At the HSE06 level, a Pd substitutional on Pt (Pd_Pt) in CuGa2PtY [#129] (substituted fraction x = 1/6) shows an electronic DOS in a window of about ±0.4 eV centered on the Fermi energy of 0.401 states/eV per atom.
At the HSE06 level, Ag3Au2Mg4 [#164] shows an electronic DOS in a window of about ±0.4 eV centered on the Fermi energy of 0.239 states/eV per atom.
At the HSE06 level, Co7Ni3Pd4 [#156] shows an electronic DOS in a window of about ±0.4 eV centered on the Fermi energy of 0.329 states/eV per atom, a spin polarisation near the Fermi level of -25.73 % and a largest atomic spin magnetic moment of 2.330 μB.
At the HSE12s level, Ga substituting for Au in Au12Ge [Im-3] (1 in 24) shows an electronic DOS in a window of about ±0.4 eV centered on the Fermi energy of 0.263 states/eV per atom.